bare, unpassivated (101) surface of the anatase polymorph of TiO$_{2}$, surface Ti atom (bonded to 5 O, and to O of the adsorbate; 0.9 Å below the adsorbate-free surface's top heavy atom; one of 2 alike) beside intact adsorbed W(CO)6, surface concentration Γ = 0.86 nm⁻²
functional: PBEsol ΔSCF on r2SCAN+rVV10 geometries
remark: its lab check passed, but had no case like this; its calibration, in a metal, may not carry over; less sure, as electrons probably drifted into a level that the hole pulls down; less sure for a transition metal in a compound
E$_{B}$(Ti 2p3/2) (adsorbate-free surface E$_{vac}$ = 0, calibrated to one experimental line): 462.88 eV

isolated neutral Tc–Re atom pair, spin-polarized (unrestricted), lowest state found
functional: scalar-relativistic PBE0
remark: unlike r2SCAN's
number of unpaired electrons (n$_{α}$ − n$_{β}$) at r = 0.6 Å: 2

α-cristobalite SiO2(101) with 4.9 single silanols per nm², reaction O-H* + B(OiPr)3 → O-B(OiPr)2* + iPrOH (first ligand exchange), 1.63 nm² cell
functional: transition-state theory on rev-vdW-DF2//r2SCAN+rVV10
remark: r2SCAN+rVV10 missed its lab check on barriers
log10(k/s⁻¹) from the adsorbed state at 100 °C: 2.3
log10(k/s⁻¹) from the adsorbed state at 200 °C: 4.3
log10(k/s⁻¹) from the adsorbed state at 300 °C: 5.6
log10(k/s⁻¹) from the adsorbed state at 400 °C: 6.5

c-BN, antisite B on the N sublattice (B$_{N}$), charge +4, atom: B with 3 N at 1.57 to 1.58 Å and 4 B at 1.87 to 2.06 Å, part of the defect
functional: r2SCAN ΔSCF
remark: such values missed their lab check, which had only other elements
B 1s BE shift vs. pristine crystal: 3.98 eV
B 1s initial-state CLS vs. defect-free bulk: 4.77 eV
screening contribution to the B 1s binding-energy shift with respect to the pristine crystal: -0.79 eV

Ga$_{2}$O$_{3}$ with an amorphous structure, Ga atom (bonded to 4 O; 3.43 Å from the defect) at an O vacancy holding one H (charge -1; as H on metal; the missing O was bonded to 3 Ga; nearest metals Ga at 1.4 Å, Ga at 1.7 Å, Ga at 2.1 Å, Ga at 3.1 Å and Ga at 3.5 Å)
functional: LAK on r2SCAN geometries
remark: such values missed their lab check; a learned potential made the glass; metals trap two of the electrons
C_Q(⁷¹Ga): 9.6 MHz

bixbyite In2O3 (Ia-3), Te on O's site, net spin 1 μB at charge +5 and 0 μB at charge +4
functional: r2SCAN meta-GGA
remark: one charge is never the lowest (negative U); it has rearranged away from the named sites; an unsure charge correction; one charge would lose its carrier to a band; such values missed their lab check
reorganization energy in charge state +5, from the optimized geometry of charge state +4: 0.75 eV
HR factor, q = +5, starting at the q = +4 geometry: 23
effective vibrational energy ħΩ of the charge +5 state along the +5/+4 configuration coordinate: 26 meV
reorganization energy in charge state +4, from the optimized geometry of charge state +5: 0.86 eV
HR factor, q = +4, starting at the q = +5 geometry: 25
effective vibrational energy ħΩ of the charge +4 state along the +5/+4 configuration coordinate: 29 meV

Hf$_{0.25}$Zr$_{0.75}$O$_{2}$ (polar orthorhombic Pca2₁) doped with Sc on 12.5% of the cation sublattice and charge-balanced by vacancies on 3.12% of O sites, zero stress, one Zr$_{21}$Hf$_{7}$Sc$_{4}$O$_{62}$ special quasirandom structure (SQS)
functional: DFT (PBEsol)
remark: not checked against measurements
cell length a: 5.215 angstrom
unit-cell parameter b: 5.045 angstrom
c lattice parameter: 5.083 angstrom

gas-phase ligand exchange between SiH$_{2}$Br$_{2}$ and AlH$_{3}$ to form SiH$_{3}$Br and AlH$_{2}$Br
functional: r2SCAN-D4//ωB97X-D3(BJ)
remark: not checked against measurements
Δ‡H at 298 K (singlet PES, referenced to separated reactants): -14.8 kJ/mol

C (Fd-3m), O on C's site at the coherent twin boundary on (111), charge 0
functional: PBEsol on r2SCAN geometries
remark: not checked against measurements
E$_{seg}$ at the site nearest the fault plane, negative for binding: -0.021 eV
segregation energy at the lowest-energy site near the fault (negative = bound): -0.194 eV

amorphous In-Ga-Zn oxide (In:Ga:Zn = 2:3:1), Zn atom (bonded to 4 O; 2.24 Å from the defect) at an O vacancy holding one H (charge +1; as H on metal; the missing O was bonded to 1 In, 2 Ga and 1 Zn; nearest metals Ga at 1.8 Å, Zn at 2.2 Å, In at 2.4 Å, Ga at 3.1 Å and Zn at 3.5 Å)
functional: HSE06 on r2SCAN geometries
remark: such values missed their lab check; a learned potential made the glass; includes a lasting rearrangement of the glass
⁶⁷Zn NQCC (C_Q): 20.4 MHz

cubic SiC (F$\bar{4}$3m), substitutional Se on the Si site at the (111) intrinsic stacking fault, charge state 0
functional: r2SCAN (VASP)
remark: the charge may not stay on the guest
Bader charge of Se at the site nearest the fault plane: 0.7 e
distance from Se on the site closest to the fault plane to its nearest C neighbor: 1.993 angstrom
distance of the Se atom from its nominal position when occupying the site nearest the fault plane: 0.05 angstrom
Q$_{Bader}$(Se), far from the fault: 0.8 e
distance from Se to its nearest C neighbor in the bulk-like region far from the fault: 1.941 angstrom
distance of the Se atom from its ideal site in the bulk-like region far from the fault: 0.00 angstrom

α-In$_{2}$Se$_{3}$-type monolayer Al$_{2}$SSe$_{2}$ (Se-Al-S-Al-Se, bottom to top), homogeneous polarization reversal with the lattice held fixed
functional: HSE06 on r2SCAN+rVV10 geometries
remark: not checked against measurements; not at this method's own saddle
polarization switching barrier: 213.02 meV per 5-atom cell

amorphous In-Ga oxide (In:Ga = 2:1), H atom (neighbours In at 1.74 Å (which has 5 O); nearest O at 2.53 and 2.55 Å) at interstitial H (charge -1; as H on metal; nearest metals In at 1.7 Å, In at 2.7 Å, In at 2.9 Å, In at 3.3 Å and In at 3.4 Å)
functional: r2SCAN meta-GGA
remark: such values missed their lab check, which had only other elements; a learned potential made the glass; usually not the lowest form at this charge; includes a lasting rearrangement of the glass
²H quadrupolar coupling constant (C_Q): 0.061 MHz
η (EFG): 0.03

O vacancy with 2 N in place of 2 O beside it near the interface of HfO2 on Si(001), 0.3 Å into amorphous HfO$_{2}$ from interface 1, the upper Si(001) face against HfO$_{2}$
functional: HSE06 hybrid DFT
remark: one site in one model; its rebonding leaves an atom further out short of a bond
net spin magnetic moment in charge state -1: 1 μ_B
highest Hirshfeld atomic spin density, on Si, q = -1: 0.39 μ_B

InP, substitutional N on the P site adjacent to substitutional Be on the In site (N$_{P}$–Be$_{In}$), minimum-energy configuration at every charge state
functional: HSE06 hybrid DFT
remark: the pair may not be bound; a charge isn't stable at this strain
(+2/-1) transition level above the valence band maximum under -2% biaxial (001) in-plane strain, for the lowest-energy orientation: -0.051 eV

adsorbate-free Nb(110), surface Nb atom (bonded to 10 Nb, and to Cl of the adsorbate; level with the adsorbate-free surface's top heavy atom; one of 7 alike) beside the adsorbed product of the step MoCl5 → MoCl4* + Cl*, surface concentration Γ = 0.81 nm⁻²
functional: r2SCAN ΔSCF on r2SCAN+rVV10 geometries
remark: its lab check passed, but had no case like this; the product may have lower forms
E$_{B}$(Nb 3d5/2) (E$_{F}$ = 0, calibrated to one experimental line): 202.67 eV
Nb 3d5/2 BE shift from the substrate signal: 0.40 eV
initial-state part of BE(Nb 3d5/2) − BE(substrate Nb 3d5/2): 0.51 eV
Nb 3d5/2 XPS shift due to final-state effects, measured from the substrate's own peak: -0.11 eV

amorphous solid Ta$_{36}$Si$_{54}$C$_{10}$, from a melt-quench simulation
functional: r2SCAN on PBEsol geometries
remark: some light atoms bonded to each other; a learned potential made the glass
density of states at the Fermi level: 0.38 states/(eV atom)

bilayer of ZrSSe (Se-Zr-S from the bottom) on ZrSSe (S-Zr-Se from the bottom) sliding from AbC AcB to AbC BaC stacking, stacking written from the bottom layer up, anion sites capitalized
functional: DFT-LDA
remark: not checked against measurements
single-layer 2D elastic constant C$_{11}$: 74.7 N/m
single-layer 2D elastic constant C$_{12}$: 15.0 N/m

hexagonal HfB$_{2}$ (P6/mmm), V_Hf–Cl complex, Cl coordinated by 4 B and 2 Hf, vacancy formation energy included, Cl referenced to Cl$_{2}$ gas and removed Hf to elemental Hf
functional: r2SCAN meta-GGA
remark: not checked against measurements
solution energy without ZPE correction: 9.43 eV
E$_{sol}$ (with ZPE): 9.47 eV

gallium and lutetium co-doped AlN, rocksalt phase, at 12.5% and 12.5% of the cation sites, respectively, zero stress, one Al$_{36}$Ga$_{6}$Lu$_{6}$N$_{48}$ special quasirandom structure (SQS)
functional: r2SCAN+rVV10
average Bader charge of Al: 2.53 e
average Bader charge of Lu: 1.95 e
average Bader charge of Ga: 1.73 e
average Bader charge of N: -2.36 e

bare Rh(111), band of the Mo-O stretch of O bonded to Mo and Rh (one mode per cell) at the reacting site after the step MoO2Cl* → MoO2* + Cl* (earlier: MoO2Cl2 dissociates at its bond to Cl), 1.0 nm² cell
functional: rev-vdW-DF2
remark: not checked against measurements; the product may have lower forms
IR intensity per cell from the dynamic dipole normal to the surface: 0.0 km/mol

unpassivated germanium (100) in the p(2×2) tilted-dimer structure, F atom (bonded to W; one of 5 alike) of intact adsorbed WF6, surface concentration Γ = 0.78 nm⁻²
functional: r2SCAN ΔSCF on r2SCAN+rVV10 geometries
remark: not checked against measurements; partly dissociated, with a bond stretched by over 18%
ΔBE_initial(F 1s) vs. F bonded to W in WF$_{6}$(g): -1.42 eV

Pd2Al3 (P-3m1), D513 structure, in shear on (10-11) along [-12-10], other stresses relaxed
functional: r2SCAN meta-GGA
remark: the indices depend on the axes' setting, which may be turned 180° about c from the usual one
small-strain shear modulus: 79 GPa

interstitial O near SiO$_{2}$ on Si-strained Si$_{0.75}$Ge$_{0.25}$(110), 0.3 Å into the amorphous SiO2 from interface 1, bonded to 2 Si at charge 0
functional: HSE06 hybrid DFT
remark: one site in one model; the defect moves or rebonds away from this site
net spin magnetic moment in charge state 0: 0.00 μ_B
shortest bond distance from the O atom, to a neighbouring Si, charge state 0: 1.600 angstrom
q$_{IAO}$(O), charge state 0: -0.92 e

α-Al$_{2}$O$_{3}$ (R$\bar{3}$c), substitutional Cl on the O site adjacent to substitutional Ca on the Al site (Cl$_{O}$–Ca$_{Al}$), minimum-energy configuration at every charge state
functional: DD-r2SCAN
remark: not checked against measurements
transition level ε(0/+1) measured from the VBM: 1.80 eV
pressure coefficient of the (+1/0) charge transition level with respect to the valence band edge: -4 meV/GPa
pressure coefficient of E$_{C}$ − ε(+1/0): 54 meV/GPa

gas-phase ion-pair formation e⁻ + W(CO)5(SMe2) → W(CO)5⁻ + Me2S⁺ + e⁻
functional: PBE0-D3(BJ)//ωB97X-D3(BJ)
remark: not checked against measurements
thermochemical reaction threshold ΔE(0 K): 7.84 eV

reaction Ti(C6H6)2(g) + 2 SiHCl3(g) + 4 H2(g) → TiSi2(s) + 4/3 C6H6(g) + 2 C2H4(g) + 6 HCl(g)
functional: rev-vdW-DF2
remark: this method missed its lab check, putting depositions too far uphill
ΔE$_{elec}$ of reaction: 3.34 eV
ΔG at 200 °C with each gas at 1 bar: 1.72 eV
ΔG at 300 °C with each gas at 1 bar: 1.33 eV
ΔG at 400 °C with each gas at 1 bar: 0.95 eV

Ag in place of one Si atom 0.4 Å below the Sc-terminated ScSi(010) surface, axes c < a < b
functional: rev-vdW-DF2
remark: this method missed its lab check on pure metals
substitution energy E$_{sub}$ (Ag on the Si site, elemental solid reference states): 1.40 eV
impurity segregation energy, E(this site) − E(same site type 5.4 Å deep): -0.39 eV

near-interface interstitial O atom in the SiO$_{2}$-on-GaN(1$\bar{1}$00) stack, 0.5 Å into the amorphous SiO2 from interface 1, bonded to 2 Si at charge 0, bonded to 2 Si at charge -2, Fermi level at the VBM of GaN, against O2 molecules
functional: HSE06 hybrid DFT
remark: one site in one model; the defect moves or rebonds away from this site; not checked against measurements
formation energy (q = 0): -1.37 eV
formation energy (q = -1): 1.99 eV

the reactant complex of the gas-phase protolysis Ti(NH2)I3 + NH3 → Ti(NH2)2I2 + HI, singlet
functional: ωB97X-D3(BJ)
distance between the H and I atoms that become bonded in the reaction: 3.20 angstrom
Mayer bond order of the H–I bond formed in the reaction: 0.00

β-Si$_{3}$N$_{4}$(0001) with 6.0 NH$_{2}$/nm² and 6.0 NH/nm², band of the rock of CH3 bonded to Si (the higher in wavenumber of 2 such; 2 modes per cell) at the reacting site after the step N-H* + SiMe3(NMe2) → N-SiMe2(NMe2)* + CH4, in-plane cell area of 1.5 nm²
functional: DFT (PBEsol)
remark: such values missed their lab check in r2SCAN+rVV10; the product may have lower forms
intensity-weighted average harmonic wavenumber: 823 1/cm

SiCl$_{4}$* → SiCl$_{3}$* + Cl* over Si-terminated TaSi$_{2}$(10$\bar{1}$2) in the presence of 3.9 N(CH$_{3}$)$_{2}$ per nm², in-plane cell area 1.53 nm²
functional: harmonic transition-state theory on rev-vdW-DF2
remark: this method missed its lab check on clean surfaces' barriers; the barrier may be too low, as DFT didn't follow the whole path; may be too fast, as any rise to the separated fragments isn't counted
200 °C forward rate constant, log10(k/s⁻¹): 1.0
300 °C forward rate constant, log10(k/s⁻¹): 3.2
400 °C forward rate constant, log10(k/s⁻¹): 4.7
log10 of the reactive sticking probability at 300 °C, assuming no blocking by the layer: -9.6